First-principles data

At the PBEsol level, Pd9CuSn2 in P4/mmm (uniaxially strained by -1% along [110]) shows a density of states within about 0.4 eV of the Fermi level of 0.797 states/eV per atom, an energy relative to the unstrained cell of 0.676 meV/atom and a uniaxial stress, positive in tension of -1.412 GPa. At the LDA level, HfZr7C4As in R3m shows a density of states within about 0.4 eV of the Fermi level of 0.442 states/eV per atom. At the revTPSS level, PbAs in C2/m shows a density of states within about 0.4 eV of the Fermi level of 0.241 states/eV per atom. According to LDA, CdCu7O8 in P3m1 has a density of states within about 0.4 eV of the Fermi level of 1.020 states/eV per atom. According to PBEsol, SrMn2N3 in Cmcm (lattice parameters set to BaMn2N3 values) has a density of states within about 0.4 eV of the Fermi level of 0.571 states/eV per atom. At the r²SCAN+rVV10 level, Mo2Ti3Hf2N7 in R3m (lattice parameters set to Cr2Ti3Hf2N7 values) shows a density of states within about 0.4 eV of the Fermi level of 0.433 states/eV per atom. At the LDA level, Ag2SbAsSe4 in Imma shows a density of states within about 0.4 eV of the Fermi level of 0.180 states/eV per atom. At the OFR2 level, Mg6Pd8SbAs in P2/m (biaxially strained by +1% in the (001) plane) shows a density of states within about 0.4 eV of the Fermi level of 0.346 states/eV per atom. At the HSE06 level, Ru5Rh in C2/m (biaxially strained by +2.4% in the (001) plane) shows a density of states within about 0.4 eV of the Fermi level of 0.741 states/eV per atom. According to rev-vdW-DF2, NbHfPt2Se8 in C2/m (lattice parameters set to NbHfPt2S8 values) has a density of states within about 0.4 eV of the Fermi level of 0.309 states/eV per atom. At the r²SCAN+SOC level, CuAl2O4 spinel (uniaxially strained by -1% along [001]) (remark: doubtful: the cells may differ in a second way, such as a distortion that only some of them made, so their differences needn't come from the stated change) shows a density of states within about 0.4 eV of the Fermi level of 0.260 states/eV per atom and a largest spin moment on one atom of 0.701 μB. At the LDA level, MnNb2S4Se2 in P3m1 (no spin) shows a density of states within about 0.4 eV of the Fermi level of 0.778 states/eV per atom. According to SOGGA, Ru4Rh2NiAl7 in C2/m has a density of states within about 0.4 eV of the Fermi level of 0.344 states/eV per atom. At the HSE06 level, BaSr2Ag3O6 in C2/m shows a density of states within about 0.4 eV of the Fermi level of 0.124 states/eV per atom. According to HSE06, MoP2 in Pa-3 has a density of states within about 0.4 eV of the Fermi level of 0.510 states/eV per atom, a spin polarisation near the Fermi level of 39.08 %, a largest spin moment on one atom of 2.079 μB and an energy relative to the C2/m structure of 700.2 meV/atom. According to r2SCAN, Ag12InSn2 in I4/m has a density of states within about 0.4 eV of the Fermi level of 0.258 states/eV per atom.